According to PBEsol, YIrGe2 (Cmcm) (at 6 GPa) has a volume of 18.2 Å^3/atom.

At the PET-MAD-S 1.6 (machine-learned potential) level, Li2TlGaSe4 (I-42m) (+4.5% shear strain between [001] and [110]) shows an elastic strain energy of 3.066 meV atom⁻¹ and a τ_shear of 0.892 GPa.

According to WC, Sr2Ca2Bi2Se (strontium calcium bismuth selenide) (I4/mmm) (at 1 GPa) has a volume of 33.8 Å^3/atom.

According to LDA, Au4Hf2Se5S (Pm) (remark: doubtful) has an Im(ñ) at 589 nm of 1.915.

At the r2SCAN+rVV10 level, C3H6O (P2_1/c) (at 1.5 GPa) shows an electron band mass of 2.85 m_0.

According to PBEsol, MnMo7 (P4/mmm) (+1.6% biaxial strain in the (100) plane) has a lattice constant c of 6.273 angstrom, a density of 10.01 g cm⁻³, a mean nearest-neighbour (NN) spacing of 2.667 angstrom, a shortest center-to-vertex distance in the Mn coordination polyhedron of 2.663 angstrom, a distance from Mn to its farthest first-shell neighbor of 2.720 angstrom and an ε⊥ (normal to the (100) plane) of -1.431 %.

According to PBEsol, intermetallic EuMg5 (F-43m) has a density of 2.953 g cm⁻³, a mean nearest-neighbour (NN) spacing of 3.180 angstrom, a cell length a of 8.505 angstrom and a minimum Mg–neighbor distance d_min of 3.006 angstrom. In experiments on EuMg5 (P63/mmc), the density is 2.7 g/cm³ (X-ray density, X-ray diffraction).

At the r2SCAN level, Bi2GeO5 (Cmc21) (-1.2% uniaxial strain along [010]) shows an electron band mass of 0.51 m_0.